Calculated properties

* scandium rhenium carbide ScRe2C2 (No. 164), along: 0 0 1: r2SCAN meta-GGA ideal tensile strength along the c axis 55.3 GPa, elongation at peak tensile stress 16 %
* nickel manganese aluminum oxide NiMnAl2O6 (No. 146), along: 0 0 1: r2SCAN+U ideal tensile strength along the c axis 49.9 GPa, elongation at peak tensile stress 18 %
* ScV2Re3C4 (P63/mmc), along: 0 0 1: r2SCAN meta-GGA ideal tensile strength along the c axis 58.4 GPa, elongation at peak tensile stress 15 %